With HSE06+D3(BJ), we obtain for Bi at the Te position (site 2 of 4) in trigonal HfTiSe2Te2 [P3m1, trigonal] (on 1 of 12 sublattice sites) (remark: doubtful: it includes the strain energy of another functional's geometry) an energy of substitution of 1.3 eV.